Calculated properties

[HSE06] Al5 Ga1 S12 Zn4 [#1]: ΔEf = -1.05 eV atom⁻¹
[r2SCAN] ZnAl3GeN5 [Cm]: net magnetic moment μ = 0.00 Bohr magnetons per atom